| compound | space group | case | functional | remark | γ<sub>surf</sub> [J m⁻²] |
|---|---|---|---|---|---|
| Ru<sub>4</sub>WV<sub>5</sub> | P4/mmm | (110) surface plane, 8.5 Å thick | r2SCAN | - | 2.73 |
| Ag<sub>2</sub>AuS<sub>2</sub> | I4/mmm | (101) surface plane, 10.8 Å thick | SCAN+rVV10 | doubtful: it includes the strain energy of another functional's geometry | 0.51 |
| Zr4CoGa | P4/mcc | (101) surface, 8.3 Å film | HSE06 | doubtful: it includes the strain energy of another functional's geometry | 1.75 |
| CuBO2 | I-42d | (110) surface, 15.2 Å film | r2SCAN | - | 0.53 |
| Zn<sub>3</sub>PtSc<sub>3</sub>Si<sub>2</sub> | P-62m | (10-10) surface plane, 22.5 Å thick | PBEsol | - | 1.72 |
| PdPt<sub>3</sub> | P6<sub>3</sub>/mmc | (10-10) surface plane, 9.4 Å thick | HSE06 | doubtful: it includes the strain energy of another functional's geometry | 1.16 |
| KZnP | P63/mmc | (11-20) surface, 4.0 Å film | r2SCAN | - | 0.52 |
| Ni<sub>2</sub>PtRu | P4/mmm | (110) surface plane, 9.3 Å thick | PBEsol | - | 2.69 |
| post-perovskite magnesium metagermanate | - | (110) surface plane, 5.4 Å thick | HSE06 | - | 1.18 |
| Co<sub>3</sub>Fe<sub>2</sub> | R-3m | (0001) surface plane, 12.1 Å thick | EAM (force field) | - | 2.27 |
| ZrS2 | Fd-3m | (001) surface, 12.9 Å film | HISS | doubtful: it includes the strain energy of another functional's geometry | 0.58 |
| MoTa<sub>7</sub> | R-3m | (11-20) surface plane, 6.9 Å thick | EAM (force field) | - | 2.04 |